We ran PBE0 on PdSe in P42/mbc and found that its formation energy is -0.52 eV atom⁻¹. We ran PBE0 on monoclinic K2CuGa3Se6 (potassium copper gallium selenide) in C2/c, No. 15 and found that its formation energy is -0.96 eV atom⁻¹. We ran vdW-DF3-opt2 on orthorhombic intermetallic PrPt in Pnma, No. 62 and found that its formation energy is -1.14 eV atom⁻¹. Experimentally, PrPt (Cmcm) has a formation enthalpy of -206.9 kJ/mol, or -1.072 eV/atom (298 K, high temperature calorimetry). We ran PBE0 on yellow InCl and found that its formation energy is -0.89 eV atom⁻¹. Experimentally, it has a formation enthalpy of -186.2 kJ/mol (cubic, 298 K). We ran r2SCAN on LiH in Fm-3m and found that its formation energy is -0.47 eV atom⁻¹. In experiments on it, the formation enthalpy is -21.61 kcal/mol (rock-salt, 298 K). When Heusler Ni2TaAl is calculated with r2SCAN+rVV10, corrected for spin-orbit coupling, the formation energy is -0.47 eV atom⁻¹. We ran BLYP on helvite (Be3Mn4Si3O12S) and found that its formation energy is -2.40 eV atom⁻¹. We ran rev-vdW-DF2 on Ba5Nb4O15 in P-3m1 and found that its formation energy is -3.14 eV atom⁻¹. We ran r2SCAN on antifluorite Rb2O in Fm-3m, No. 225 and found that its formation energy is -1.06 eV atom⁻¹. When it is measured, the formation enthalpy is -337 kJ/mol (cubic, 298 K). When Heusler Ni2NbGa in Fm-3m, No. 225 is calculated with OFR2, the formation energy is -0.36 eV atom⁻¹. When orthorhombic CrCl2 (chromium chloride) in Pnnm, No. 58 is calculated with HSE06+D3 (remark: D3 may have made this false), the formation energy is -1.59 eV atom⁻¹. In the lab, CrCl2 (Pnnm) shows a formation enthalpy of -402 kJ/mol. We ran LDA on ordoñezite (ZnSb2O6) and found that its formation energy is -1.72 eV atom⁻¹.